Computed values

Q: What does HSE06 give for an interstitial H atom near the interface of a HfO2 layer on Ge(001) (0.2 Å into the amorphous HfO2 from interface 1, the upper (001) face of Ge against HfO2, bonded to 1 O at charge +1, bonded to 1 O at charge -1) (remark: one site in one model; a metastable level; includes a wider rearrangement of the stack; the H stays a proton, with its electrons on the stack's own atoms; this method missed its lab check)?
A: The Fermi energy relative to the Ge VBM at which charge states 0 and -1 are equally stable is 0.41 eV, the depth of the (0/-1) transition level below the Ge conduction band edge is 0.26 eV, the (0/-1) charge transition level above the a-HfO2 VBM is 2.30 eV and the conduction band minimum of amorphous HfO2 minus the (0/-1) charge transition level is 3.26 eV.

Task: estimate the r2SCAN result for Mn replacing Mo at the coincidence heterointerface of the tetragonal polymorph of MoSi2, (110) face, and the Ti-terminated (111) face of TiN (solute at an Mo site, 3.5 Å from the interface plane, 0.71 nm² of interface per solute atom, matching 4:9 surface unit cells, rotated 0.1°, TiN at 0.9% and 0.6% strain) (remark: not checked against measurements; an idealized interface, with no sites tried inside the TiN).
Answer: solute segregation energy, referenced to a substitutional site in bulk MoSi2 (negative values favour segregation) -0.17 eV

Task: estimate the r²SCAN ΔSCF on HSE06 geometries result for an O atom (bonded to 2 Si at 1.61 Å with an angle of 146°; 2.5 Å into the amorphous SiO2 from the Si0.5Ge0.5/SiO2 interface at the channel's upper face) in a stack of HfO2/SiO2 on Si0.5Ge0.5(001) pseudomorphically strained to Si (remark: atoms' shifts narrowly missed their lab check; one small model of the interface; the alloy is an ordered stand-in).
Answer: O 1s XPS chemical shift referenced to the mean line in the interior of the amorphous SiO2 above the channel -0.04 eV

Q: What does r2SCAN give for a recoiling F atom in AlF3 (α-AlF3, 2 Al neighbours, 176-atom supercell at 0 K, PKA direction ≈3° from [11-20], 39° from the closest bond direction, impact parameter 0.2 Å with the F atom 4.8 Å ahead, single trajectory at E_PKA = 22.6 eV) (remark: not checked against measurements)?
A: The stored energy of the relaxed damage is 5.53 eV.